{"formula": "(111) surface of cubic bixbyite Y2O3, initially clean, following adsorption of 6.2 HCl nm⁻²", "case": "cell area 1.94 nm²", "xc": "r2SCAN+rVV10", "remark": "a rebuilt layer, which a real surface needn't reach; from a provisional projection", "avg. ICOHP (Y–O back bonds, intact), before modification, surface Y binding 1 added Cl [eV]": -3.66, "post-modification mean ICOHP of surviving back bonds to O at surface Y bonded to 1 added Cl [eV]": -3.28}
{"formula": "the gas-phase dissociative ionization e⁻ + AlH2Cl → AlH2 + Cl⁺ + 2 e⁻", "xc": "ωB97M-V//ωB97X-D3(BJ)", "remark": "not checked against measurements", "0 K thermochemical limit for the reaction [eV]": 18.20}
{"formula": "amorphous multicomponent oxide with In, Ga and Zn cations in a mole ratio of 1:2:1", "case": "O atom (bonded to 1 In and 2 Ga; 3.50 Å from the defect) at an O vacancy holding one H (charge +1; as H on metal; the missing O was bonded to 1 In, 2 Ga and 1 Zn; nearest metals Ga at 1.8 Å, Ga at 2.1 Å, In at 2.2 Å, Zn at 2.4 Å and Zn at 3.6 Å)", "xc": "r2SCAN", "remark": "such values missed their lab check; a learned potential made the glass", "C_Q(¹⁷O) [MHz]": 6.53, "EFG tensor asymmetry": 0.20}
{"formula": "amorphous multicomponent oxide with In, Ga and Zn cations in a mole ratio of 2:2:1", "case": "O atom (bonded to 3 In and 1 Ga at 1.87 to 2.41 Å), non-defective cell, melt-quench realization 8", "xc": "LAK on r2SCAN geometries", "remark": "such values missed their lab check; a learned potential made the glass", "C_Q(¹⁷O) [MHz]": 2.18}
{"formula": "calcium silver nitride Ca6Ag16N", "sg": "Im-3m, cubic", "case": "r2SCAN-relaxed structure", "xc": "PBEsol", "mean Fermi velocity v_F [×10⁵ m/s]": 5.32}
{"formula": "the reaction Ti(CH3CH(CH2)CH3)(N(CH3)2)2Cl* → Ti(N(CH3)2)2Cl* + CH3CH(CH2)CH3* on Al-terminated γ-TiAl(110)", "xc": "rev-vdW-DF2", "remark": "this method missed its lab check; the program warned about an electronic state", "transition-state energy relative to the adsorbed reactant [eV]": 0.48}
{"formula": "Ti5Si3 (pentatitanium trisilicide)", "sg": "P6_3/mcm, hexagonal", "case": "vacancy-mediated migration of Na, replacing titanium, with a titanium-site vacancy as its partner", "xc": "PBEsol on r2SCAN geometries", "remark": "the same calculation in r2SCAN missed its lab check", "diffusion activation energy at constant vacancy concentration [eV]": 2.57}
{"formula": "gadolinium-doped Hf0.5Zr0.5O2 in the polar Pca2_1 phase, Gd on 6.25% of cation sites with compensating V_O on 1.56% of O sites", "case": "(001)-oriented film at +3% biaxial strain, single Hf15Zr15Gd2O63 special quasirandom structure", "xc": "r2SCAN+rVV10", "average Bader charge of Gd [e]": 2.21, "average Bader charge of Hf [e]": 2.73, "average Bader charge of Zr [e]": 2.69, "average Bader charge of O [e]": -1.36}
{"formula": "thermal ALD cycle Ni(Me-amd)2 → SiHCl3 → H2 for NiSi2 on the Si-terminated (111) face of NiSi2", "case": "doses: 10 Pa for 2 s then 100 Pa for 10 s then 100 Pa for 10 s, with 5 s purges, Me-amd: N,N'-dimethylacetamidinate", "xc": "a mean-field microkinetic model on r2SCAN+rVV10//rev-vdW-DF2 (worse than guessing on published processes)", "remark": "this model missed its lab check; growth from the precursor alone may be false; the precursor already loosens a ligand as it lands; the model has no sink for the precursor's carbon, so any that stays limits growth; saturation is unsure, as dense layers rebuild the surface; no growth of NiSi2, with solid Si3N4 favoured; that may be false, as this functional puts deposition too far uphill", "net Ni growth per cycle at 100 °C [atoms/nm²]": 0.00, "net Si growth per cycle at 100 °C [atoms/nm²]": 0.00}
{"formula": "sinoite (disilicon dinitride oxide)", "case": "B_i, chemical potentials referenced to the elemental phases", "xc": "rev-vdW-DF2 with HSE06 band edges", "remark": "a lower state may be missing; not checked against measurements", "defect formation energy E^f for a mid-gap Fermi level [eV]": 4.04, "ground-state defect charge for E_F − E_V = E_g/2 [e]": -1}
{"formula": "aqueous conversion of [Zn(C3H4N2)(OH)(H2O)3]⁺ (trigonal bipyramidal, singlet, ligand bound by 1 ring N, protonated at ring N) to [Zn(C3H4N2)(OH)(H2O)2]⁺ (tetrahedral, singlet, ligand bound by 1 ring N, protonated at ring N)", "case": "balanced by liquid water; ligand, in any protonation state: imidazole", "xc": "r2SCAN-D4/SMD//B3LYP-D4 with no outer waters", "remark": "not checked against measurements", "standard free energy change ΔG° at 25 °C [kJ mol⁻¹]": -0.2}
{"formula": "bare amorphous HfO2 substrate", "case": "surface Hf atom (bonded to 6 O; 1.3 Å below the surface's top heavy atom; one of 2 alike)", "xc": "r2SCAN on r2SCAN+rVV10 geometries", "remark": "one small patch, and a learned potential made the glass", "ground-state QTAIM charge of Hf [e]": 2.59, "Bader atomic charge q(Hf) in the core-hole final state, hole charge counted [e]": 2.73, "full span of initial-state Hf 4f7/2 XPS shifts within the set of like atoms (highest − lowest) [eV]": 0.42}